1. rhombohedral CoPt2Ni2 (R3m, no. 160), (11-20)-oriented surface, 7.9 Å thick film: DFT-PBEsol work function 4.98 eV
2. tetragonal NbRuCu (I4mm, no. 107), (1 1 0)-oriented surface, 11.4 Å thick film: DFT-PBEsol work function 4.70 eV
3. BiInSb2Te6, As dopant on a Te site (next to 1 In and 2 Sb) in a sheet, on 1 of 12 sublattice sites: HLE17 (remark: doubtful) work function 6.34 eV
4. tetragonal BaAu2Si (I4_1/amd, no. 141), (1 1 0)-oriented surface, 5.6 Å thick film: DFT-r2SCAN work function 3.71 eV
5. monoclinic Pt2AuZn6 (C2/m, no. 12), (1 0 0)-oriented surface, 8.1 Å thick film: r2SCAN+SOC work function 4.46 eV
6. cubic EuTl3 (Pm-3m, no. 221), (1 1 1)-oriented surface, 8.2 Å thick film: DFT-PBEsol work function 3.45 eV
7. cubic TiIrZn2 (F-43m, no. 216), (1 1 0)-oriented surface, 10.8 Å thick film: DFT-r2SCAN (remark: doubtful: the cell's symmetry or starting geometry may have kept it from a lower structure) work function 4.46 eV
8. orthorhombic ScNb2B4 (Immm, no. 71), (0 1 0)-oriented surface, 8.4 Å thick film: DFT-HSE06 work function 4.24 eV